Calculations on the reaction MoH2Cp2(g) + 3 SiH2I2(g) → MoSi2(s) + SiI2(g) + 5 C2H2(g) + 2 H2(g) + 4 HI(g) with CCSD(T) with measured sublimation enthalpies and rev-vdW-DF2's formation energy of the solid yield an enthalpy change of the reaction at 298 K of 11.08 eV.

Calculations on a single additional Ta atom in Ti2CN in I4_1/amd, no. 141 (ordered alloy, Ti-site substitution by the kick-out mechanism) with r²SCAN yield a Bader charge on Ta of 2.09 e, a μ(Ta) of 0 μ_B, a relaxation volume of 24.8 Å3, a minimum Ta-C distance of 2.12 angstrom and a minimum Ta-N distance of 2.14 angstrom.

Calculations on a free-standing [001] NW (diameter 0.45 nm) of TiSi2 in Cmcm, no. 63 (TiSi3 per period, 4 atoms in total) with r²SCAN (remark: this method missed its lab check on elements' work functions; partly reconstructed from the ideal cut; magnetic here, unlike the bulk, perhaps spuriously) yield a work function of 4.23 eV.

With r²SCAN+rVV10 on rescaled r²SCAN geometries, we obtain for Cl bound to the C vacancy in Ta2C in P-3m1, no. 164 (Cl coordination: 6 Ta, incl. E_f(V_C) vs. elemental C, Cl source: Cl2 gas) (remark: not checked against measurements) a solution energy E_sol excluding zero-point energy of 4.46 eV and a zero-point-corrected dissolution energy (zero-point term from r²SCAN) of 4.52 eV.

Calculations on the band of the up-and-down vibration of H bonded to three Mo (mixed with the in-plane vibration of H bonded to three Mo; 3 modes per cell) at the reacting site after the step SiH2* → SiH* + H* (earlier: SiH4 dissociates at its bond to H, then the fragment gives H to the face) on pristine Mo(110) slab (1.1 nm² supercell) with GGA-PBEsol (remark: such values missed their lab check in r2SCAN+rVV10; the product may have lower forms) yield an intensity-weighted mean harmonic frequency of 1146 1/cm.

With r²SCAN, we obtain for an In atom (neighbours O at 2.03, 2.04, 2.06 and 2.11 Å; nearest metal In at 3.24 Å; 2.44 Å from the defect) at an O vacancy (charge +2; the missing O was bonded to 1 In and 2 Ga; nearest metals In at 2.4 Å, Ga at 2.9 Å, In at 3.3 Å, Ga at 3.4 Å and Ga at 3.5 Å) in a-In-Ga-O (cation ratio In:Ga = 1:1) (remark: such values missed their lab check, which had only other elements; a learned potential made the glass; includes a lasting rearrangement of the glass) a ¹¹⁵In C_Q of -293 MHz and a η_Q of 0.32.

With HSE, we obtain for a Li–Sc defect pair (Li_{Ga}–Sc_{Ga}) in hexagonal GaN (charge 0, spin 1, about Cs symmetry, nucleus: Sc with 4 N at 2.02 to 2.11 Å, part of the defect, 4.61 Å from the atom with the most spin) (remark: not checked against measurements; the sign means little, as η is near 1) a ⁴⁵Sc quadrupolar coupling constant C_Q of -11.2 MHz and a quadrupolar asymmetry parameter η_Q of 0.92.

With harmonic transition-state theory on r²SCAN+rVV10//rev-vdW-DF2, we obtain for the reaction Hf(NH3)CpCl3* → HfCpCl3* + NH3* on Hf/N-terminated HfN(100) (remark: the same calculation in rev-vdW-DF2 missed its lab check on barriers; the barrier may be far too high, as the path may not begin at the reactant's lowest pose) a log10 k_b (s⁻¹ per site, unit coverages) at 300 °C of 3.0.

Calculations on a Zr–H defect pair (Zr_{Hf}–H_{i}) in HfO2 in Pca2_1, no. 29 (charge +1, C1 symmetry, local vibrational mode: the 3rd highest of 3, a bend or wag of H across its bond to O) with PBEsol at r²SCAN's lattice (remark: may lie within the host's longitudinal optical band) yield a harmonic frequency of 808 1/cm.

With DD-PBE0 on HSE06 geometries, we obtain for Na on the Al site in alpha-Al2O3 (charge +1, spin 3/2, about C3 symmetry, nucleus: Al with 6 O at 1.81 to 2.03 Å, 1.88 Å from the atom with the most spin, mean of 3 alike) (remark: the ground state is unsure) a ²⁷Al nuclear quadrupole coupling constant (NQCC) of -4.97 MHz and an atomic spin population (Voronoi partitioning) of -0.009 electrons.

Calculations on the cleavage of SiH* to H* + Si* on Ru(0001) with a preadsorbed F adlayer of areal density 11.8 nm⁻² (1.02 nm² surface supercell) with RPBE//rev-vdW-DF2 (remark: only an estimate, as no saddle converged) yield an E_TS − E(separately adsorbed products) of 0.84 eV.

With rev-vdW-DF2, we obtain for Al(CH3)3F* + WF5* → Al(CH3)2F* + W(CH3)F5* on W(110) (remark: this method puts whole depositions too far uphill; a pose with a barely broken bond is lower; a bond is so stretched that an adsorbate may be little more than its pieces) a surface reaction energy ΔE, each adsorbate in its own cell of 0.16 eV.

Calculations on Na on a lattice site in C in Fd-3m, no. 227 (μ_tot(q = +1) = 0 μB, μ_tot(q = 0) = 1 μB, q = 0 in a metastable atomic configuration) with HSE (remark: the spin is unsure; may be a broken-symmetry spin state) yield an offset ΔQ of the potential energy curve minima for charge states +1 and 0 of 1.10 amu^½ Å and a maximum displacement of any atom between the q = +1 and q = 0 geometries of 0.19 angstrom.

With optB88-vdW//rev-vdW-DF2, we obtain for the reaction Si2H6* → 2 SiH3* on Ni/Si-terminated NiSi(010) (axes b < a < c) (remark: the same calculation in rev-vdW-DF2 missed its lab check; an adsorbate has partly split) a forward activation barrier from the adsorbed reactant of 0.41 eV.

Calculations on interstitial Al in zinc-blende GaP in F-43m (charge +1, no free-carrier scattering, 1e20 defects/cm³) with r²SCAN + T-matrix and Boltzmann transport (remark: this method missed its lab check on dopants that give free carriers; the defect's scattering is probably a little low; may not be converged in the phonon mesh) yield a lattice thermal conductivity κ_L at 300 K with the defect modeled as a massless force-constant perturbation of 32.2 W/m-K.

With r²SCAN-D4/SMD//B3LYP-D4 with 12 explicit outer waters, we obtain for the formation of [Te(HO2)(OH)3(H2O)] and H2O from [TeO(OH)2(H2O)2] and H2O2 in aqueous solution (ligand, in any protonation state: peroxide) (remark: not checked against measurements, and ωB97M-V/SMD's mean absolute error on binding constants is 2.5 log units) a log10 equilibrium constant (25 °C) of 0.5.

With ωB97M-V/SMD//B3LYP-D4, we obtain for Si–Ge bond oxidation by aqueous H2O2/HCl in the Si(GeH3)3-GeH3 cluster model of SiGe (1 mol dm⁻³ preassociated etchant, 3 further water molecules treated explicitly, oxidation in one elementary step) (remark: this method missed its lab check; probably too high, as this functional overestimates saddles with a long O-O bond; ωB97M-V's barriers for Ge and SiGe are far above those from measured etch rates) a ΔG‡ component at 25 °C from the electronic energy in vacuum of 81.9 kJ mol⁻¹, an implicit-solvent correction to the activation free energy at 25 °C of 15.2 kJ mol⁻¹, a zero-point energy contribution to the Gibbs free energy of activation at 25 °C of -1.2 kJ mol⁻¹, a thermal enthalpy contribution to ΔG‡ at 25 °C of 1.4 kJ mol⁻¹ and an entropic barrier −TΔS‡ at 25 °C of 54.0 kJ mol⁻¹.

With HSE06 on r²SCAN geometries, we obtain for a Ga atom (bonded to 5 O; 3.26 Å from the defect) at an O vacancy with one H 5.5 Å away (charge +1; as H on metal; the missing O was bonded to 1 In and 2 Ga; the metals nearest to the vacant site are Ga at 1.8 Å, Ga at 2.1 Å, In at 2.3 Å, Ga at 2.8 Å and Ga at 3.3 Å) in amorphous In-Ga-Zn oxide (In:Ga:Zn = 2:3:1) (remark: such values missed their lab check; a learned potential made the glass) a nuclear quadrupole coupling constant C_Q of ⁷¹Ga of 17.3 MHz.

Calculations on B atoms dispersed at random in the lattice interstices of Co in P6_3/mmc, no. 194 (12.0 per 100 host sites, ferromagnetic initial configuration) with GGA-PBEsol (remark: from only two cells; many defects may have changed form on relaxing; a cell changed shape, which a film might not allow) yield a typical nearest-neighbour B–B separation of 2.54 angstrom, a typical interatomic distance from boron to the closest cobalt atom of 1.92 angstrom and a typical nearest-neighbour Co–Co separation of 2.34 angstrom.

With r²SCAN on HSE06 geometries, we obtain for a Hf–Y defect pair (Hf_{La}–Y_{La}) in hexagonal La2O3 (charge 0, spin 1/2, about C1 symmetry, nucleus: O with 1 Y at 2.23 Å and 3 La at 2.34 to 2.59 Å, part of the defect, 4.9 Å from the atom with the most spin) (remark: the sign means little, as η is near 1) an e²qQ/h for ¹⁷O of 0.92 MHz.

Calculations on oxygen vacancy near the HfO2/Ge(001) interface (3.4 Å into the amorphous HfO2 from interface 1, the upper (001) face of Ge against HfO2, at a site bonded to 3 Hf, Fermi level at the VBM of Ge, against O2 molecules) with r²SCAN (remark: one site in one model; includes a wider rearrangement of the stack; the defect moves or rebonds away from this site; not checked against measurements) yield a formation energy (q = 0) of 2.99 eV.

Calculations on an Au interstitial defect in zinc-blende Ge0.5Si0.5 with r²SCAN with HSE06 band edges (remark: a lower state may be missing; unreliable, as a larger cell changes the relaxation energy greatly) yield a lattice reorganization energy λ (h⁺ capture, initial q = 0) of 0.21 eV.

Calculations on solid Hf(C8H14NO2)2(NEt2)2 (C8H14NO2 has SMILES COCCN=C(C)C=C(C)[O-]) (molecular solid in P21/c, primitive cell of 4 formula units, assumed to pack like the corresponding zirconium compound) with rev-vdW-DF2 yield a crystal density of 1.521 g/cm³ and a cell edge length parallel to the unique axis of 11.276 angstrom.

With harmonic transition-state theory on r²SCAN+rVV10//rev-vdW-DF2, we obtain for the reaction CoCp2* → Co(Cp)* + (Cp)* on Co/Si-terminated CoSi(100) precovered with 20.5 Co per nm² (1.56 nm² surface supercell) (remark: the same calculation in rev-vdW-DF2 missed its lab check on clean surfaces' barriers; the energy of spin polarization is rev-vdW-DF2's; it may split as it lands; the path may rise further; only an estimate, as no saddle converged; the slab's lower magnetic state isn't used; may be too fast, as any rise to the separated fragments isn't counted; may be off by tenths of an eV, from the treatment of spin) a log10(k_1/s⁻¹), forward step, T = 200 °C of 6.9, a log10(k_1/s⁻¹), forward step, T = 300 °C of 7.9 and a log10(k_1/s⁻¹), forward step, T = 400 °C of 8.6.

Calculations on SiGe cluster model Ge(SiH3)3-H undergoing Ge-H oxidation by H2SO5 in water (1 mol dm⁻³ preassociated etchant, 3 further water molecules treated explicitly, oxidation in one elementary step) with ωB97M-V/SMD//B3LYP-D4 (remark: this method missed its lab check) yield a reactant complex (RC) electronic energy relative to infinitely separated reactants of -19.1 kJ mol⁻¹ and an electronic energy of the post-reactive complex measured from the reactants at infinite separation of -423.8 kJ mol⁻¹.

With r²SCAN ΔSCF on r²SCAN+rVV10 geometries, we obtain for an Ir atom (bonded to 5 C, and to 3 Ir of the surface) of intact adsorbed (1,5-cyclooctadiene)(ethylcyclopentadienyl)iridium on bare Ir(111) (coverage 0.63 per nm²) (remark: not checked against measurements; partly dissociated, with a bond stretched by over 18%; less sure for a transition metal in a compound) a core-level Ir 4f7/2 binding-energy shift (relative to Ir bonded to 9 C in gaseous Ir(EtCp)(cod), after adding the adsorbate-free surface's work function) of -0.15 eV, an initial-state part of the Ir 4f7/2 shift (relative to Ir bonded to 9 C in gaseous Ir(EtCp)(cod), after adding the adsorbate-free surface's work function) of 2.46 eV and a final-state (screening) part of the Ir 4f7/2 shift (relative to Ir bonded to 9 C in gaseous Ir(EtCp)(cod), after adding the adsorbate-free surface's work function) of -2.61 eV.

With r²SCAN with semicore states, we obtain for a Ga atom (bonded to 5 O at 1.87 to 2.13 Å) in a-In-Ga-O (cation ratio In:Ga = 1:5) (pristine, quenched model 5) (remark: such values missed their lab check; a learned potential made the glass) a nuclear quadrupole coupling constant C_Q of ⁷¹Ga of -12.6 MHz.

Calculations on an O atom (neighbours In at 2.12 Å (which has 5 O), In at 2.15 Å (6 O), In at 2.39 Å (6 O), In at 2.40 Å (6 O)) in a-In-Zn-O (cation ratio In:Zn = 2:1) (defect-free, melt-quenched sample 2, broadened by 1 eV, energy scale aligned to the experimental peak of ZnO) with r²SCAN with a full core hole (remark: not checked against measurements; a learned potential made the glass) yield a cross section at the 1st of 3 maxima in the O K-edge NEXAFS spectrum of 1.53 Mb, a peak absorption cross section at the oxygen K edge (2nd peak out of 3) of 0.66 Mb and a peak absorption cross section σ_peak at the oxygen K edge (3rd peak out of 3) of 0.62 Mb.

With r²SCAN+rVV10, we obtain for a Si atom (in C3H7Cl2Si; bonded to C and 2 Cl, and to O of the surface) of reacted Si(nPr)Cl3 (split into C3H7Cl2Si (on Cu and O) and Cl (on Cu)) on clean (111)-oriented Cu2O surface (0.81 nm⁻² coverage) (remark: another termination may be more stable; the surface is metastable, as it has a lower form; includes a rearrangement of the slab; other products may be lower) a length of the Si–C bond of 1.84 angstrom, a smallest bond length d(Si–Cl) of 2.03 angstrom, a Si-Cl bond length (max) of 2.15 angstrom, a d(Si–O_surf) of 1.62 angstrom and a vertical position with respect to the top non-H surface atom prior to adsorption of 1.6 angstrom.

Calculations on the recoil ejection of SiBr from the surface of H-terminated Si(100)-(2×1) (initially one H per dimer atom) with 5.1 H atoms per nm² replaced by Br (individual trajectory after a 17.54 eV surface-normal kick toward the vacuum on SiBr as a whole, linked to the slab by 3 Si–Si bonds, its Si located 2.08 Å below the uppermost atom, 1.18 nm² cell at 0 K) with r²SCAN molecular dynamics yield a height gain of the SiBr after 76.58 fs of 3.52 angstrom, a height gain of the SiBr after 89.65 fs of 4.03 angstrom and a height gain of the SiBr after 102.85 fs of 4.52 angstrom.

Calculations on S-doped 2H-MoSe2 (P63/mmc) with 2.08% of Se sites substituted (6.7×10²⁰ cm⁻³) (bulk layered host at its undoped r2SCAN+rVV10 lattice constants, regularly spaced neutral dopants, without spin-orbit effects) with HSE06 on r²SCAN+rVV10 geometries (remark: not checked against measurements) yield a conduction band velocity renormalization v/v_undoped at the nominal Fermi level for one electron per dopant (corrected for Brillouin-zone folding) of 0.99, a spectral weight of the unfolded conduction band at the level corresponding to one electron per dopant of 99 %, a S-derived fraction of the conduction band (CB) at the nominal Fermi level for one electron per impurity of 0.5 % and a projected weight of the undoped conduction band on the atom to be replaced, at the level one electron per dopant would reach of 0.5 %.

Calculations on the gas-phase ligand exchange Ti(N(CH3)2)3Cp + SiH2Cl2 → Ti(N(CH3)2)2CpCl + SiH2ClN(CH3)2 with ωB97M-V//ωB97X-D3(BJ) (remark: not checked against measurements) yield a molar reaction enthalpy Δ_rH at T = 298 K of -85.9 kJ mol⁻¹, a Gibbs free energy of reaction at 100 °C and 1 bar of -87.4 kJ mol⁻¹, a Gibbs free energy of reaction at 200 °C and 1 bar of -87.7 kJ mol⁻¹, a Gibbs free energy of reaction at 300 °C and 1 bar of -88.1 kJ mol⁻¹ and a Gibbs free energy of reaction at 400 °C and 1 bar of -88.5 kJ mol⁻¹.